DFT results

compound & symmetry & case & theory & magnetic moment per atom [μB/atom] & experimental value \\
\hline
Sr2TiFeO6 & P4/mmm & - & HSEsol & 0.40 & - \\
MnRb$_2$Se$_2$ & No. 72 & (100) plane strained biaxially by +1.2% & AM05 & 1.00 & - \\
CoNi$_3$ & No. 139 & ε_[001] = +1%, uniaxial & LDA & 0.84 & unstrained CoNi3 (Fm-3m): saturation moment per atom 0.9 μB (extrapolated to 0 K and infinite field, magnetic induction) \\
CrLa$_2$MnS$_6$ & No. 225 & - & PBEsol & 0.68 & - \\